Hf₄RuRh₃ [I4/mmm, no. 139], (100) surface plane, 6.8 Å film by DFT (LDA) → near-Fermi-level density of states (DOS, window half-width ≈ 0.2 eV) 0.741 states/eV per atom
AgAuPdSn [F4̄3m, no. 216], (110) surface plane, 9.2 Å film by DFT-r2SCAN (remark: doubtful) → near-Fermi-level density of states (DOS, window half-width ≈ 0.2 eV) 0.304 states/eV per atom
Fe₃Si [P6₃/mmc, no. 194], (0001) surface plane, 8.1 Å film by rVV10 → near-Fermi-level density of states (DOS, window half-width ≈ 0.2 eV) 0.990 states/eV per atom, spin polarization near the Fermi level -16.37 %, largest on-site spin moment 2.151 μB, MAE (positive for easy axis) 0.159 meV per atom, areal magnetocrystalline anisotropy energy density of the film (easy axis positive) 1.879 mJ/m², mL (most magnetic element) 0.051 μB
TmH₃ [P6₃/mmc, no. 194] by DFT-r2SCAN → near-Fermi-level density of states (DOS, window half-width ≈ 0.2 eV) 0.552 states/eV per atom, spin polarization near the Fermi level -93.94 %, largest on-site spin moment 1.819 μB
V₂CuGa [P2₁/m, no. 11], (010) surface plane, 6.2 Å film by DFT-HSE06 → near-Fermi-level density of states (DOS, window half-width ≈ 0.2 eV) 0.496 states/eV per atom
YCu₄ [I4/mmm, no. 139] by HISS → near-Fermi-level density of states (DOS, window half-width ≈ 0.2 eV) 0.326 states/eV per atom
BaPd₂Au [R3̄m, no. 166], (101̄0) surface plane, 5.3 Å film by MS-B86bl → near-Fermi-level density of states (DOS, window half-width ≈ 0.2 eV) 0.415 states/eV per atom
Zr3Sn, (001) film, about 10 Å thick, with Pb for the outermost Sn by DFT-PBEsol → near-Fermi-level density of states (DOS, window half-width ≈ 0.2 eV) 1.238 states/eV per atom
ZrIr₂Zn [Fm3̄m, no. 225], (110) surface plane, 8.9 Å film by r2SCAN+SOC → near-Fermi-level density of states (DOS, window half-width ≈ 0.2 eV) 0.464 states/eV per atom
BaIr₂As₂ [I4/mmm, no. 139], (100) surface plane, 4.0 Å film by DFT-PBEsol → near-Fermi-level density of states (DOS, window half-width ≈ 0.2 eV) 0.915 states/eV per atom
Sc₄RhNi₂ [R3̄m, no. 166], (0001) surface plane, 7.2 Å film by DFT-HSE06 → near-Fermi-level density of states (DOS, window half-width ≈ 0.2 eV) 0.531 states/eV per atom
HfGe2 [Cmcm], (100) surface, 7.6 Å film by DFT-PBEsol → near-Fermi-level density of states (DOS, window half-width ≈ 0.2 eV) 0.689 states/eV per atom
La₃Ni₄Ga₂ [C2/m, no. 12] by DFT-r2SCAN → near-Fermi-level density of states (DOS, window half-width ≈ 0.2 eV) 0.748 states/eV per atom
Ta₄Rh₅In [P4/mmm, no. 123], (101) surface plane, 8.5 Å film by DFT-HSE06 → near-Fermi-level density of states (DOS, window half-width ≈ 0.2 eV) 0.572 states/eV per atom
Mg₄NiAu₂ [R3̄m, no. 166], (101̄0) surface plane, 5.2 Å film by vdW-DF-cx → near-Fermi-level density of states (DOS, window half-width ≈ 0.2 eV) 0.464 states/eV per atom
Sc6MnAs2 [P-62m], (10-10) surface, 12.5 Å film by DFT (LDA) → near-Fermi-level density of states (DOS, window half-width ≈ 0.2 eV) 0.887 states/eV per atom